Y₃Mg₂Os (Cmmm, #65) was studied in r2SCAN, where its ρ equals 5.63 g/cm³, its E_compound − E_competing phases equals -2 meV atom⁻¹, its atomization energy per atom equals 4.17 eV per atom and its total density of states (TDOS) at EF equals 0.43 per eV per atom.